Calculated properties

[harmonic transition-state theory on r2SCAN+rVV10//rev-vdW-DF2] SiH3CH3(ads) → SiH2CH3(ads) + H(ads) on Mo3Si(110) (Si termination, Si precoverage 17.7 nm⁻²), slab cell with a surface area of 1.35 nm² (remark: the same calculation in rev-vdW-DF2 missed its lab check on clean surfaces' barriers; the search may have missed a lower arrangement of the layer): 200 °C forward rate constant, log10(k/s⁻¹) = 4.4, 300 °C forward rate constant, log10(k/s⁻¹) = 5.6, 400 °C forward rate constant, log10(k/s⁻¹) = 6.5, log10 of the reactive sticking coefficient at 300 °C = -5.9
[r2SCAN+rVV10] Si(100)-(2×1), with one H on each dimer atom, band of the Mo-O stretch of O bonded to Mo (one mode per cell) at the reacting site after the step Si-H* + MoOCl4 → Si-MoOCl3* + HCl, 1.2 nm² cell (remark: not checked against measurements; the product may have lower forms): surface-normal component of the infrared intensity per cell = 0.1 km/mol
[rev-vdW-DF2] reaction SiH4* → SiH3* + H* on Si-terminated tetragonal WSi2(112) precovered with 4.8 CH3 per nm², slab cell with a surface area of 1.24 nm² (remark: this method missed its lab check on clean surfaces' barriers; the saddle is mainly another motion than the bond's breaking; it binds differently on the clean surface): E_TS(covered) − E_TS(clean), both relative to the gas phase = 0.36 eV
[DFT-PBEsol] bare Ir(111), band of the rock of CH3 bonded to Ir (2 modes per cell) at the reacting site before the step Me* + H* → CH4 (earlier: CH4 dissociates at a bond to H), 1.0 nm² cell (remark: not checked against measurements): surface-normal component of the infrared intensity per cell = 0.0 km/mol
[binary-encounter-Bethe (BEB) theory on G0W0 levels//ωB97X-D3(BJ)] gaseous RhH, name: rhodium monohydride (remark: not checked against measurements): total electron-impact ionization cross section at 10 eV = 0.396 Å², total electron-impact ionization cross section at 12 eV = 1.26 Å², total electron-impact ionization cross section at 15 eV = 2.63 Å², total electron-impact ionization cross section at 20 eV = 4.36 Å², total electron-impact ionization cross section at 30 eV = 6.30 Å², total electron-impact ionization cross section at 50 eV = 7.59 Å²
[DD-r2SCAN] zinc-blende InP (F-43m, no. 216), Cu(In), net magnetization 1 μB (q = -1), 0 μB (q = -2) (remark: from an extrapolated curve; such barriers missed their lab check, and real ones can be far lower): classical barrier to hole trapping by the defect in charge state -2, from configuration-coordinate curves = 0.97 eV
[DFT-r2SCAN] NbB2 (P6/mmm, no. 191), migration of the H interstitial, highest saddle point for diffusion in the (001) plane, H coordinated by 2 B (remark: the real crystal is probably full of vacancies, unlike this ideal one): lower vibrational energy ħω of H perpendicular to the migration path (host atoms fixed) = 192 meV, vibrational quantum of H for the higher of two modes orthogonal to the reaction coordinate (rigid host) = 231 meV
[harmonic transition-state theory on RPBE//rev-vdW-DF2] the reaction CH2CH(CH)O* + O* → CHCH(CH)O* + OH* on Rh(100): log₁₀(k_1/s⁻¹), forward step, per site with θ = 1 for each adsorbed reactant, T = 200 °C = 1.8, log₁₀(k_1/s⁻¹), forward step, per site with θ = 1 for each adsorbed reactant, T = 300 °C = 3.7, log₁₀(k_1/s⁻¹), forward step, per site with θ = 1 for each adsorbed reactant, T = 400 °C = 5.0, base-10 logarithm of the per-site reverse rate constant in s⁻¹ at 300 °C and unit coverages = 4.1
[PBEsol on HSE06 geometries] anatase TiO2 (I41/amd), Y on Ti's site, charge 0, spin 1/2, about C2v symmetry, nucleus: Ti with 6 O at 1.82 to 2.14 Å, 2.14 Å from the atom with the most spin, mean of 2 alike (remark: a lower, rearranged state exists): isotropic HFCC of titanium-47 = 2.35 MHz, A_dip(⁴⁷Ti) (A∥ = A_iso + 2A_dip) = -0.08 MHz, C_Q(⁴⁷Ti) = 26.8 MHz, ∫(ρ↑ − ρ↓) dV over the atom's Voronoi cell = -0.019 electrons
[PBEsol on HSE06 geometries] zinc-blende Si0.5Ge0.5 (F-43m, no. 216), Fe(Si), an ordered alloy, charge 0, spin 2, about C3v symmetry, nucleus: Si with 4 Ge at 2.38 to 2.41 Å, 3.96 Å from the atom with the most spin, mean of 6 alike (remark: not a gapped ground state in this method): ∫(ρ↑ − ρ↓) dV over the atom's Voronoi cell = 0.035 electrons
[r2SCAN+rVV10//rev-vdW-DF2] TiCl4 adsorbed on the CH3-precovered Al-terminated Al3Ti(110) surface (7.1 CH3/nm²), slab cell with a surface area of 1.4 nm² (remark: the same calculation in rev-vdW-DF2 missed its lab check on clean surfaces; the layer has a lower arrangement that the search missed; the layer is metastable): adsorption energy, with more negative values meaning stronger binding = -0.36 eV
[LAK ΔSCF on r2SCAN geometries] metal-insulator-metal stack (monoclinic HfO2(001), Ti3AlC(001) electrodes), C atom (bonded to 6 Ti at 2.02 to 2.15 Å; 3.0 Å from the defect's centre; 2.1 Å into the electrode from the electrode's other outer plane) at interstitial F (4.1 Å into the electrode from the electrode's outer plane) in a stack (remark: atoms' shifts narrowly missed their lab check; one small model of the interface; the stack's own moments are left out): C 1s XPS peak position in binding energy (E_F = 0, calibrated to one measured peak) = 282.06 eV, C 1s BE shift vs. the mean BE inside the defect-free electrode = 0.06 eV
[PBEsol ΔSCF on r2SCAN+rVV10 geometries] amorphous SiO2 terminated with 2.1 OSiMe3 and 2.1 OH per nm², O atom (in CO; bonded to C) of reacted CO (turned into C2H3O (with CH3 from the slab, on Si)), adsorbed at an areal density of 0.69/nm² (remark: not checked against measurements; one small patch, and a learned potential made the glass; the surface is metastable, as it has a lower form; other products may be lower): O 1s binding energy shift relative to O bonded to C in gas-phase CO = -6.14 eV
[DFT-r2SCAN] a-GaZnO (Ga:Zn = 1:1), O atom (bonded to 1 Ga and 3 Zn; 3.47 Å from the defect) at an O vacancy holding one H (charge +1; as H on metal; the missing O was bonded to 1 Ga and 3 Zn; nearest metals Zn at 2.0 Å, Zn at 2.0 Å, Ga at 2.1 Å, Zn at 2.1 Å and Ga at 3.2 Å) (remark: such values missed their lab check; a learned potential made the glass): oxygen-17 quadrupolar coupling C_Q = -2.44 MHz, EFG tensor asymmetry = 0.37
[optB86b-vdW on r2SCAN geometries] RhSi (Pnma, no. 62), Co(Si) (remark: not checked against measurements): solution energy of Co relative to bulk Co and bulk Si = 2.97 eV
[r2SCAN+rVV10] Br-covered Nb(110) at a coverage of 9.8 Br atoms/nm², starting from the clean surface, reaction HBr(g) → Br(surface) + 1/2 H2(g), 0.92 nm² slab cell (remark: this method missed its lab check): coverage-averaged reaction energy, 0 → this coverage = -2.33 eV